crystal  space group  method  result
AlCr$_4$V  P4/mmm  DFT (r2SCAN)  first-neighbor distance r(Cr–Cr) 2.52 Å; minimum vanadium–chromium bond distance d$_{min}$ 2.60 Å; minimum chromium–aluminum bond distance d$_{min}$ 2.64 Å
AuCdCsTe$_2$  Cmme  r²SCAN+rVV10  Te 5s PDOS per atom integrated over occupied states 1.9; Te 5s-band center vs. VBM (occupied states) -10.68 eV; Te 5p PDOS per atom integrated over occupied states 4.9; Te 5p-band center vs. VBM (occupied states) -1.91 eV
CuCoZr$_4$  P4/mcc  DFT (r2SCAN)  C$_{11}$ 149 GPa; C$_{12}$ 132 GPa; C$_{13}$ 80.9 GPa; C$_{33}$ 145 GPa; C$_{44}$ 22.3 GPa; C$_{66}$ 7.3 GPa
IrLaSb$_2$  Cmmm  r²SCAN+rVV10  interband imaginary permittivity ε″ at 0.5 eV 22; interband imaginary permittivity ε″ at 0.75 eV 18; interband imaginary permittivity ε″ at 1 eV 17; interband imaginary permittivity ε″ at 1.25 eV 18; interband imaginary permittivity ε″ at 1.5 eV 18; interband imaginary permittivity ε″ at 2 eV 20